Calculated properties

We ran transition-state theory on r2SCAN+rVV10 (no better than guessing on published processes) on the initial uptake of tetrakis(dimethylamido)hafnium after the inhibitor 1,3-diisopropylimidazol-2-ylidene (100 Pa; a full layer wherever it stays) on W(110) (bare) against a-Si<sub>3</sub>N<sub>4</sub> terminated by NH<sub>2</sub> at 4.3 per nm² and NH at 4.3 per nm² (10 Pa precursor partial pressure) (remark: this method missed its lab check on sticking probabilities; first steps on ideal surfaces, not a film's selectivity; one patch of a glass that a learned potential made; the slab has a lower form; this approach missed its lab check on selectivity; uptake on W(110) may be too high) and found that its log10 uptake rate on W(110) minus log10 uptake rate on Si<sub>3</sub>N<sub>4</sub> at 150 °C is -3.3, its log10 uptake rate on W(110) minus log10 uptake rate on Si<sub>3</sub>N<sub>4</sub> at 250 °C is -3.0 and its log10 uptake rate on W(110) minus log10 uptake rate on Si<sub>3</sub>N<sub>4</sub> at 350 °C is -2.6.